Q: What does r2SCAN meta-GGA give for Sr2ZnAsN [P21/m]?
A: The highest lattice vibrational frequency is 643 cm-1, the zone-center wavenumber νLO of the highest longitudinal mode is 643 cm-1, the phonon band center is 186 cm-1, the Debye temperature from the first moment of the phonon density of states is 357 K, the largest gap in the phonon spectrum is 211 cm-1 and the ZPE is 34.7 meV atom⁻¹.

Q: What does r2SCAN meta-GGA give for SrAlB3O7 [Cmme]?
A: The highest lattice vibrational frequency is 1384 cm-1, the zone-center wavenumber νLO of the highest longitudinal mode is 1383 cm-1, the phonon band center is 593 cm-1, the Debye temperature from the first moment of the phonon density of states is 1138 K, the largest gap in the phonon spectrum is 10 cm-1 and the ZPE is 110.3 meV atom⁻¹.